{"compound": "hydroxylated Al2O3(0001) of the α phase, with 15.3 bridging OH groups per nm²", "system": "reaction O-H* + O-Al(acac)2* → (O)2Al(acac)* + Hacac (later ligand exchange; following O-H* + Al(acac)3 → O-Al(acac)2* + Hacac; the grafted Al is bonded to one O and two OH of the surface), slab area 1.37 nm² per cell", "method": "r2SCAN+rVV10", "computed E_LUMO − E_HOMO of the thin slab before the step (surface states counted) [eV]": 3.22, "computed band gap Eg of the thin slab with surface states at the transition-state geometry [eV]": 2.75}
{"compound": "OH-terminated α-cristobalite SiO2(101) with 4.9 OH nm⁻² as single silanols", "system": "reaction Si-O-H* + InMe3 → Si-O-InMe2* + CH4 (next cycle's ligand exchange; following O-H* + SiCl4 → O-SiCl3* + HCl and then O-SiCl3* + H2O → O-SiCl2(OH)* + HCl and then O-SiCl2(OH)* + H2O → O-SiCl(OH)2* + HCl and then O-SiCl(OH)2* + H2O → O-Si(OH)3* + HCl; the grafted Si is bonded to one O of the surface), slab area 1.63 nm² per cell", "method": "r2SCAN+rVV10", "computed E_LUMO − E_HOMO of the thin slab before the step (surface states counted) [eV]": 6.56, "computed band gap Eg of the thin slab with surface states at the transition-state geometry [eV]": 4.85, "computed energy gap of the reacted thin slab including surface states once any gaseous product has left [eV]": 5.04}